Computed values

| formula | system | method | mean distance from Si to 4 N neighbours (for the defect's Si) [Å] |
|---|---|---|---|
| aluminum nitride | Si–Zr complex (Si(Al)–Zr(Al)), defect charge +1, C1 point symmetry | HSE06 at r2SCAN's lattice | 1.765 |